Formula; Space group; Functional; Result
Cu2Y2O2TeSe; P4mm, tetragonal; r2SCAN meta-GGA; "magnitude of C_Q(O) 0.415 MHz; max. NQR freq. (O) 0.116 MHz; EFG V_zz (Te) 15.2 ×10²¹ V/m²; Te quadrupolar asymmetry parameter η_Q 0.00; EFG V_zz (Se) -0.54 ×10²¹ V/m²; Se quadrupolar asymmetry parameter η_Q 0.00"
SnNaKS3; Cmcm, orthorhombic; r2SCAN+rVV10; "magnitude of C_Q(Na) 1.94 MHz; max. NQR freq. (Na) 0.997 MHz; EFG V_zz (Sn) -19.6 ×10²¹ V/m²; Sn quadrupolar asymmetry parameter η_Q 0.42"
ScBiBa2O5; Cmc21, orthorhombic; r2SCAN meta-GGA; "magnitude of C_Q(Sc) 8.21 MHz; max. NQR freq. (Sc) 1.73 MHz"
VCo2Rh; P4/mmm; r2SCAN meta-GGA; "magnitude of C_Q(Co) 40.6 MHz; max. NQR freq. (Co) 8.70 MHz; EFG V_zz (Rh) -7.14 ×10²¹ V/m²; Rh quadrupolar asymmetry parameter η_Q 0.00"
LiBC2O4F2·2H2O; P21/c; r2SCAN+rVV10; "magnitude of C_Q(B) 0.464 MHz; max. NQR freq. (B) 0.232 MHz"
CoNiZn2; P4/mmm; r2SCAN meta-GGA; "magnitude of C_Q(Ni) 5.43 MHz; max. NQR freq. (Ni) 2.79 MHz; EFG V_zz (Zn) -0.86 ×10²¹ V/m²; Zn quadrupolar asymmetry parameter η_Q 0.60; magnitude of C_Q(Zn) 2.52 MHz; max. NQR freq. (Zn) 0.714 MHz"
HfInCuSe2S; Cmcm, orthorhombic; r2SCAN meta-GGA; "magnitude of C_Q(In) 31.8 MHz; max. NQR freq. (In) 5.18 MHz; EFG V_zz (Hf) -5.56 ×10²¹ V/m²; Hf quadrupolar asymmetry parameter η_Q 0.66; magnitude of C_Q(Hf) 453 MHz; max. NQR freq. (Hf) 92.6 MHz"
TaLiSeS; P63mc, hexagonal; r2SCAN meta-GGA; "magnitude of C_Q(Ta) 533 MHz; max. NQR freq. (Ta) 114 MHz; EFG V_zz (Se) -1.68 ×10²¹ V/m²; Se quadrupolar asymmetry parameter η_Q 0.00; EFG V_zz (S) -1.88 ×10²¹ V/m²; S quadrupolar asymmetry parameter η_Q 0.00"
RuNi3La2As4; P-4m2, tetragonal; r2SCAN meta-GGA; "magnitude of C_Q(Ru) 86.4 MHz; max. NQR freq. (Ru) 25.9 MHz"
EuGeP2O8; C2/m, monoclinic; r2SCAN meta-GGA; "magnitude of C_Q(Ge) 18.1 MHz; max. NQR freq. (Ge) 3.00 MHz; EFG V_zz (P) -2.99 ×10²¹ V/m²; P quadrupolar asymmetry parameter η_Q 0.03"
GaAuLa; C2/m, monoclinic; r2SCAN meta-GGA; "magnitude of C_Q(Ga) 24.6 MHz; max. NQR freq. (Ga) 12.4 MHz"
GaPdSm; Pnma, orthorhombic; r2SCAN meta-GGA; "magnitude of C_Q(Ga) 24.1 MHz; max. NQR freq. (Ga) 12.2 MHz"
Rb2Cr(SO4)2·6H2O; P21/c, monoclinic; r2SCAN+U; "magnitude of C_Q(Cr) 19.7 MHz; max. NQR freq. (Cr) 9.90 MHz; EFG V_zz (S) -0.91 ×10²¹ V/m²; S quadrupolar asymmetry parameter η_Q 0.58; magnitude of C_Q(S) 1.52 MHz; max. NQR freq. (S) 0.803 MHz"
TaZrAs; Pnma, orthorhombic; r2SCAN meta-GGA; "magnitude of C_Q(Ta) 1143 MHz; max. NQR freq. (Ta) 238 MHz; EFG V_zz (As) 4.19 ×10²¹ V/m²; As quadrupolar asymmetry parameter η_Q 0.72; magnitude of C_Q(As) 31.5 MHz; max. NQR freq. (As) 17.1 MHz"
HfZrTiNiPd3As4; Pm; r2SCAN meta-GGA; "magnitude of C_Q(Zr) 11.4 MHz; max. NQR freq. (Zr) 3.41 MHz; EFG V_zz (Ti) -0.91 ×10²¹ V/m²; Ti quadrupolar asymmetry parameter η_Q 0.61; magnitude of C_Q(Ti) 5.41 MHz; max. NQR freq. (Ti) 1.11 MHz"
SnTaTi; I4/mmm, tetragonal; r2SCAN meta-GGA; "magnitude of C_Q(Ta) 1249 MHz; max. NQR freq. (Ta) 264 MHz; EFG V_zz (Sn) -4.84 ×10²¹ V/m²; Sn quadrupolar asymmetry parameter η_Q 0.00"